DFT results

At the r2SCAN level, Ca4Ni4Al in C2/m (+0.75% isotropic strain within the (010) plane) shows a cell volume per atom of 20.6 Å³/atom.